FePtF$_{6}$ [P$\bar{3}$1c, No. 163], FM by DFT (PBEsol) → a 4.948 Å, c 9.298 Å, crystal density 6.147 g/cm³, average nearest-neighbor distance ⟨d$_{NN}$⟩ 1.966 Å
InSb [Cmcm], +1% biaxial strain in the (010) plane by r2SCAN meta-GGA → a 6.138 Å, unit-cell edge length b 6.130 Å, c 18.60 Å, crystal density 6.737 g/cm³, average nearest-neighbor distance ⟨d$_{NN}$⟩ 2.971 Å, minimum distance from Sb to its nearest neighbors 2.859 Å [experiment: unstrained InSb (F-43m): density 5.775 g/cm³ (298 K)]
VPdAu [Pmmm, No. 47], +1% strain applied along the [001] axis by r2SCAN meta-GGA → a 2.811 Å, unit-cell edge length b 3.805 Å, c 8.429 Å, crystal density 13.05 g/cm³, average nearest-neighbor distance ⟨d$_{NN}$⟩ 2.721 Å, minimum distance from Pd to its nearest neighbors 2.683 Å
PtPdAgGa [P4mm, No. 99] by r2SCAN meta-GGA → a 2.907 Å, c 7.239 Å, crystal density 13.01 g/cm³, average nearest-neighbor distance ⟨d$_{NN}$⟩ 2.664 Å